First-principles data

[MACE-MPA-0 (machine-learned potential)] Hf₂CoNi₃Si₄ [C222]: G_H = 81.85 GPa, VRH-averaged elastic modulus E = 211.0 GPa, Poisson's ratio (Voigt–Reuss–Hill average) = 0.289, polycrystalline longitudinal sound velocity = 5.665 km s⁻¹, polycrystalline transverse sound velocity = 3.086 km s⁻¹, Θ_D (elastic) = 429.2 K
[MACE-MPA-0 (machine-learned potential)] BaLa2HfO6 [P21/c]: G_H = 49.27 GPa, VRH-averaged elastic modulus E = 127.6 GPa, Poisson's ratio (Voigt–Reuss–Hill average) = 0.295, polycrystalline longitudinal sound velocity = 4.994 km s⁻¹, polycrystalline transverse sound velocity = 2.692 km s⁻¹, Θ_D (elastic) = 349.0 K
[PBEsol] ordered AlAs₀.₇₅Sb₀.₂₅ [Amm2], at the lattice parameters of Ga₄As₃Sb: G_H = 36.02 GPa, VRH-averaged elastic modulus E = 92.22 GPa, Poisson's ratio (Voigt–Reuss–Hill average) = 0.280, polycrystalline longitudinal sound velocity = 5.494 km s⁻¹, polycrystalline transverse sound velocity = 3.037 km s⁻¹
[PET-OMat-S (machine-learned potential)] Mg₃PAs [Pmm2]: G_H = 29.32 GPa, VRH-averaged elastic modulus E = 72.98 GPa
[LDA] 2H-CuInO₂: G_H = 38.67 GPa, VRH-averaged elastic modulus E = 106.7 GPa, single-crystal elastic constant C11 = 191.3 GPa, single-crystal elastic constant C12 = 84.86 GPa, single-crystal elastic constant C13 = 121.9 GPa
[MACE-MPA-0+D3(BJ) (machine-learned potential)] Ba₂YbSbO₆ [Fm3̄m]: G_H = 54.50 GPa, VRH-averaged elastic modulus E = 138.1 GPa, single-crystal elastic constant C11 = 199.2 GPa, single-crystal elastic constant C12 = 48.60 GPa, single-crystal elastic constant C44 = 43.80 GPa, Poisson's ratio (Voigt–Reuss–Hill average) = 0.267
[PET-OMat-S+D3(BJ) (machine-learned potential)] ordered Ba₀.₅Sr₀.₅ZrO₃ [P4/mmm]: G_H = 92.29 GPa, VRH-averaged elastic modulus E = 231.2 GPa, single-crystal elastic constant C11 = 311.8 GPa, single-crystal elastic constant C12 = 79.19 GPa, single-crystal elastic constant C13 = 77.24 GPa, single-crystal elastic constant C33 = 312.2 GPa
[GFN1-xTB (tight binding)] ordered In₀.₈Al₀.₂P [R3m]: G_H = 26.65 GPa, VRH-averaged elastic modulus E = 70.65 GPa, single-crystal elastic constant C11 = 106.4 GPa, single-crystal elastic constant C12 = 50.26 GPa, single-crystal elastic constant C13 = 44.38 GPa, single-crystal elastic constant C33 = 117.2 GPa
[PET-OMat-S (machine-learned potential)] CaEuAl8 [Cmmm]: G_H = 21.75 GPa, VRH-averaged elastic modulus E = 57.84 GPa
[rigid-ion Morse (force field)] Sr2TiSnO6 [P4/mmm]: G_H = 95.42 GPa, VRH-averaged elastic modulus E = 239.0 GPa, single-crystal elastic constant C11 = 270.9 GPa, single-crystal elastic constant C12 = 102.6 GPa, single-crystal elastic constant C13 = 105.8 GPa, single-crystal elastic constant C33 = 278.1 GPa
[r2SCAN+rVV10] ordered CdSe₀.₅Te₀.₅ [P3m1]: G_H = 13.37 GPa, VRH-averaged elastic modulus E = 36.65 GPa, single-crystal elastic constant C11 = 65.97 GPa, single-crystal elastic constant C12 = 40.26 GPa, single-crystal elastic constant C13 = 33.87 GPa
[PET-OMat-S (machine-learned potential)] Mn₃Fe₃Sn₂ [P6̄m2]: G_H = 56.42 GPa, VRH-averaged elastic modulus E = 126.5 GPa, single-crystal elastic constant C11 = 133.4 GPa, single-crystal elastic constant C12 = 34.83 GPa, single-crystal elastic constant C13 = -0.18 GPa, single-crystal elastic constant C33 = 164.7 GPa
[PET-MAD-S 1.6+D3(BJ) (machine-learned potential)] TiSn₂S₄Se₂ [P3̄m1]: G_H = 22.85 GPa, VRH-averaged elastic modulus E = 57.08 GPa, single-crystal elastic constant C11 = 124.8 GPa, single-crystal elastic constant C12 = 35.67 GPa, single-crystal elastic constant C13 = 11.56 GPa, single-crystal elastic constant C33 = 38.21 GPa
[MACE-MPA-0 (machine-learned potential)] CoPd₂NiGe₄ [Pm]: G_H = 47.53 GPa, VRH-averaged elastic modulus E = 126.6 GPa
[SevenNet-0 (machine-learned potential)] MgWO₄ [Cmcm]: G_H = 32.78 GPa, VRH-averaged elastic modulus E = 80.08 GPa, Poisson's ratio (Voigt–Reuss–Hill average) = 0.222, polycrystalline longitudinal sound velocity = 4.128 km s⁻¹, polycrystalline transverse sound velocity = 2.469 km s⁻¹, Θ_D (elastic) = 337.4 K
[SevenNet-l3i5 (machine-learned potential)] LaYAl2O6 [Fm-3m]: G_H = 119.6 GPa, VRH-averaged elastic modulus E = 299.0 GPa, single-crystal elastic constant C11 = 323.7 GPa, single-crystal elastic constant C12 = 137.3 GPa, single-crystal elastic constant C44 = 141.3 GPa, Poisson's ratio (Voigt–Reuss–Hill average) = 0.250